Computed values

Y5Ir3 (P63/mcm), r2SCAN structure
functional: HSE06 + Boltzmann transport with a constant mean free path
remark: the same calculation in r2SCAN missed its lab check; the structure isn't fully relaxed; the mean Hall coefficient's sign depends on the scattering that is assumed
Hall carrier concentration nH at 295 K (from the magnitude of the mean RH): 1.98 ×10²² cm⁻³
μ_Hall/ℓ (T = 295 K, MFP ℓ in nm): 0.995 cm2/V·s

Ca1 Tl3 (Pm-3m, No. 221), r2SCAN-optimized geometry
functional: HSE06 + Boltzmann transport with a constant mean free path
remark: the same calculation in r2SCAN missed its lab check
Hall carrier concentration nH at 295 K (from the magnitude of the mean RH): 4.33 ×10²² cm⁻³
μ_Hall/ℓ (T = 295 K, MFP ℓ in nm): 1.43 cm2/V·s

Cu4 Rb1 Se3 (P4/mmm, No. 123), r2SCAN-optimized geometry
functional: HSE06 + Boltzmann transport with a constant mean free path
remark: the same calculation in r2SCAN missed its lab check; so anisotropic that a polycrystal's value can lie far from the mean
Hall carrier concentration nH at 295 K (from the magnitude of the mean RH): 0.554 ×10²² cm⁻³
μ_Hall/ℓ (T = 295 K, MFP ℓ in nm): 3.33 cm2/V·s

Au1 Na1 Sn1 (Pnma, No. 62), r2SCAN-optimized geometry with lattice parameters b < a < c
functional: HSE06 + Boltzmann transport with a constant mean free path
remark: the same calculation in r2SCAN missed its lab check
Hall carrier concentration nH at 295 K (from the magnitude of the mean RH): 2.21 ×10²² cm⁻³
μ_Hall/ℓ (T = 295 K, MFP ℓ in nm): 1.12 cm2/V·s

B2 Ni1 Ta1 (Pnma, No. 62), r2SCAN-optimized geometry with lattice parameters b < a < c
functional: r2SCAN + SOC + Boltzmann transport with a constant mean free path
remark: the same calculation in r2SCAN missed its lab check; so anisotropic that a polycrystal's value can lie far from the mean
Hall carrier concentration nH at 295 K (from the magnitude of the mean RH): 1.66 ×10²² cm⁻³
μ_Hall/ℓ (T = 295 K, MFP ℓ in nm): 1.61 cm2/V·s

Ni1 Sc2 (Fd-3m, No. 227), r2SCAN-optimized geometry
functional: PBEsol + Boltzmann transport with a constant mean free path
remark: the same calculation in r2SCAN missed its lab check
Hall carrier concentration nH at 295 K (from the magnitude of the mean RH): 1.55 ×10²² cm⁻³
μ_Hall/ℓ (T = 295 K, MFP ℓ in nm): 0.581 cm2/V·s

ZrOs2 (P63/mmc), r2SCAN structure
functional: PBEsol + Boltzmann transport with a constant mean free path
remark: the same calculation in r2SCAN missed its lab check
Hall carrier concentration nH at 295 K (from the magnitude of the mean RH): 6.25 ×10²² cm⁻³
μ_Hall/ℓ (T = 295 K, MFP ℓ in nm): 0.625 cm2/V·s

Al1 Hf1 Pt1 (P-62c, No. 190), r2SCAN-optimized geometry
functional: LAK + Boltzmann transport with a constant mean free path
remark: the same calculation in r2SCAN missed its lab check; so anisotropic that a polycrystal's value can lie far from the mean
Hall carrier concentration nH at 295 K (from the magnitude of the mean RH): 0.621 ×10²² cm⁻³
μ_Hall/ℓ (T = 295 K, MFP ℓ in nm): 3.53 cm2/V·s

Pd2 Si2 Y1 (I4/mmm, No. 139), r2SCAN-optimized geometry
functional: r2SCAN + Boltzmann transport with a constant mean free path
remark: this method missed its lab check; the bands' parts of the mean Hall coefficient nearly cancel, so unequal scattering could change even its sign
Hall carrier concentration nH at 295 K (from the magnitude of the mean RH): 11.9 ×10²² cm⁻³
μ_Hall/ℓ (T = 295 K, MFP ℓ in nm): 0.465 cm2/V·s

Al3 Ge2 Ni1 Y3 (P-62m, No. 189), r2SCAN-optimized geometry
functional: HSE06 + Boltzmann transport with a constant mean free path
remark: the same calculation in r2SCAN missed its lab check
Hall carrier concentration nH at 295 K (from the magnitude of the mean RH): 18.7 ×10²² cm⁻³
μ_Hall/ℓ (T = 295 K, MFP ℓ in nm): 0.150 cm2/V·s

Cu6 S4 Tl1 (I4/mmm, No. 139), r2SCAN-optimized geometry
functional: r2SCAN + Boltzmann transport with a constant mean free path
remark: this method missed its lab check; so anisotropic that a polycrystal's value can lie far from the mean
Hall carrier concentration nH at 295 K (from the magnitude of the mean RH): 0.839 ×10²² cm⁻³
μ_Hall/ℓ (T = 295 K, MFP ℓ in nm): 2.06 cm2/V·s

Cu1 Mg1 Sn1 (F-43m, No. 216), r2SCAN-optimized geometry
functional: LAK + Boltzmann transport with a constant mean free path
remark: the same calculation in r2SCAN missed its lab check
Hall carrier concentration nH at 295 K (from the magnitude of the mean RH): 3.18 ×10²² cm⁻³
μ_Hall/ℓ (T = 295 K, MFP ℓ in nm): 1.83 cm2/V·s